Computed values

Within DFT (PBEsol), Ba2GeO2Te2(010) surface in P21/m (12.8-Å-thick slab) is found to have an E_surf of 0.26 J/m2.

Within hybrid DFT (HSE06), the (100) surface of Zr2PtSi2 in P4/mbm (9.5 Å film) (remark: doubtful: it includes the strain energy of another functional's geometry) is found to have an E_surf of 2.07 J/m2.

Within DFT (r2SCAN), Ga2S2Te(010) surface in Cc (10.4-Å-thick slab) is found to have an E_surf of 0.59 J/m2.

IrCo2Al(110) surface in P4/mmm (5.5-Å-thick slab) was studied in MACE-MPA-0 (machine-learned potential), where its E_surf equals 2.15 J/m2.